First-principles data

crystal & space group & system & theory & result \\
\hline
W$_2$AlSi$_3$ & P4mm, no. 99 & - & GGA-PBEsol & electron-phonon resistivity at 300 K 22.7 μΩ·cm \\
YAlGe & Cmcm, no. 63 & - & r2SCAN, intrinsic part, bands filled at 300 K & r2SCAN spin Hall conductivity with spin polarization parallel to the spin current 84 ħ/e S/cm; σ$_{SH}$ (r2SCAN) -116 ħ/e S/cm \\
CaTi$_3$Bi$_4$ & Fmmm, no. 69 & - & r2SCAN, from the optical spectrum & intraband plasma energy ħω_p 2.44 eV \\
CdIn$_2$SnAs$_4$ & I-42m, no. 121 & - & r2SCANh & magnetic moment per atom 0.00 Bohr magnetons per atom \\
Sr$_2$Ca$_3$Bi$_4$ & P2$_1$/c, no. 14 & (010) surface plane & r2SCAN+rVV10 & valence band maximum below the vacuum level 2.95 eV \\
CaBe2N2 & I4/mcm & - & r2SCAN, quasi-harmonic to first order & direction-averaged linear expansion coefficient α$_L$(300 K) computed with the r2SCAN functional 10.7 10⁻⁶/K; mean linear CTE (300–1000 K, r2SCAN) 12.7 10⁻⁶/K; r2SCAN Grüneisen parameter γ at 300 K 1.28; r2SCAN thermal pressure coefficient at 300 K 3.08 MPa/K \\
KMgBi & P4/nmm, no. 129 & - & HSE06's gap, shifted by Allen-Heine-Cardona theory (r2SCAN) and a learned potential's expansion (of a structure that only it relaxed) & renormalised energy gap at 300 K based on r2SCAN phonons 0.79 eV \\
Gd$_3$CuO$_6$ & P-1, no. 2 & temperature: 300 & r2SCAN+U & relative weight of four-phonon processes in the scattering of heat-conducting phonons at 300 K (r2SCAN+U Boltzmann transport) 12.7 %; Λ$_{50}$ (r2SCAN+U phonon BTE, 300 K) 23.5 nm \\
B2 YRh & Pm-3m & - & r2SCAN+rVV10 & bulk modulus B$_0$ 121 GPa \\
SbSe$_4$I & C2/m, no. 12 & - & vdW-DF-cx & ΔE$_f$ 0.13 eV per atom \\
LiRuF$_6$ & R-3, no. 148 & (01-12) surface plane & r²SCAN & surface energy γ 0.15 J/m² \\
YbF2 & P42/mnm & no spin & r²SCAN & mean atomic volume 16.9 A^3/atom \\
Zr$_6$FeBi$_2$ & P-62m, no. 189 & - & r²SCAN & ΔE$_f$ -0.34 eV per atom \\
Fe$_2$GeO$_5$ & P-1, no. 2 & (001) surface plane & r2SCAN+U & surface energy γ 0.88 J/m² \\
MgZnSe$_2$ & P-4m2, no. 115 & - & strained cells' stresses (r2SCAN+rVV10) & longitudinal elastic modulus (AMSET input) 87 GPa \\
Cu$_3$TaSe$_3$S & R3m, no. 160 & - & HSE & magnetic moment per atom 0.00 Bohr magnetons per atom \\